hydroxyl-covered monoclinic HfO₂(-111) with OH densities of 2.3 nm⁻² (terminal) and 2.3 nm⁻² (bridging), C atom (bonded to 3 H and N; one of 4 alike) of intact adsorbed W(NtBu)2(NMe2)2, adsorbed at a surface density of 0.57 × 10¹⁴ per cm² by PBEsol ΔSCF on r2SCAN+rVV10 geometries (remark: its lab check passed, but had no case like this; at best metastable, as a reacted form is lower) -> binding energy Eb of the carbon 1s level with respect to the vacuum level of the surface without adsorbates (calibrated to one measured line) 289.81 eV